First-principles data

When the 193Ir Mössbauer spectrum of Cs3IrF7 [P4/mbm] is calculated with r2SCAN meta-GGA, the chemical isomer shift of Ir relative to iridium metal is -1.60 mm/s.

We ran r2SCAN meta-GGA on the 193Ir Mössbauer resonance in Zr4Rh3Ir [I4/mmm] and found that its chemical isomer shift of Ir relative to iridium metal is 2.15 mm/s.

We ran r2SCAN meta-GGA on the 193Ir Mössbauer spectrum of MoNiIr [P21/m] and found that its chemical isomer shift of Ir relative to iridium metal is 1.29 mm/s.

We ran r2SCAN+rVV10 on the 193Ir Mössbauer resonance in Co3IrSe8 [C2/m] and found that its chemical isomer shift of Ir relative to iridium metal is -0.28 mm/s.

When the 193Ir Mössbauer resonance in CoRh4Ir4 [I4/mmm] is calculated with r2SCAN meta-GGA, the chemical isomer shift of Ir relative to iridium metal is 0.60 mm/s.

We ran r2SCAN meta-GGA on the 193Ir Mössbauer resonance in SrCa8Ir2 [C2/m] and found that its chemical isomer shift of Ir relative to iridium metal is 2.18 mm/s.

We ran r2SCAN meta-GGA on the 193Ir Mössbauer resonance in CrCo2Ir [Cmcm] and found that its chemical isomer shift of Ir relative to iridium metal is 1.36 mm/s.

When the 193Ir Mössbauer resonance in Y6Ir2O [P2_1/c] is calculated with r2SCAN meta-GGA, the chemical isomer shift of Ir relative to iridium metal is 2.54 mm/s.

When the 193Ir Mössbauer resonance in K2LiIrF6 [Fm-3m] is calculated with r2SCAN meta-GGA, the chemical isomer shift of Ir relative to iridium metal is -3.02 mm/s and the nuclear quadrupole splitting of Ir is 0.00 mm/s.

When the 193Ir Mössbauer spectrum of CaIrBi2 [P4/nmm] is calculated with r2SCAN+rVV10, the chemical isomer shift of Ir relative to iridium metal is -0.91 mm/s.

When the 193Ir Mössbauer resonance in Sr2PdIrO6 [C2/m] is calculated with r2SCAN meta-GGA, the chemical isomer shift of Ir relative to iridium metal is 0.68 mm/s.

We ran r2SCAN meta-GGA on the 193Ir Mössbauer resonance in Y2CoIrGa [Imm2] and found that its chemical isomer shift of Ir relative to iridium metal is 1.78 mm/s.

We ran r2SCAN meta-GGA on the 193Ir Mössbauer resonance in Mn2RuIr [P4/mmm] and found that its chemical isomer shift of Ir relative to iridium metal is 1.21 mm/s.

We ran r2SCAN meta-GGA on the 193Ir Mössbauer resonance in Y2Ir2In [C2/c] and found that its chemical isomer shift of Ir relative to iridium metal is 1.46 mm/s.

When the 193Ir Mössbauer spectrum of La3Mg3IrIn2 [P-62m] is calculated with r2SCAN meta-GGA, the chemical isomer shift of Ir relative to iridium metal is 1.97 mm/s.

When the 193Ir Mössbauer resonance in La8Ir3PtAu4 [R-3m] is calculated with r2SCAN meta-GGA, the chemical isomer shift of Ir relative to iridium metal is 3.62 mm/s.